Crystal, System, Method, Remark, "E_t − E_v (-1/-2), InP [eV]", "Trap depth below the InP conduction band edge, -1/-2 transition [eV]", (-1/-2) charge transition level above the VBM of amorphous Al₂O₃ [eV], Energy from the -1/-2 transition level up to the amorphous Al₂O₃ CBM [eV]
In vacancy close to the interface between Al₂O₃ and the In-terminated InP(001) surface, "0.2 Å deep in InP, measured from interface 1 (upper cation-terminated (001) face of InP against Al₂O₃), 3 O + 2 P neighbours", HSE, one site in one model; one charge is only metastable; includes a wider rearrangement of the stack; not converged with the cell's size; a charge may be bound only by the small cell; this method missed its lab check, -0.24, 1.56, 1.47, 3.96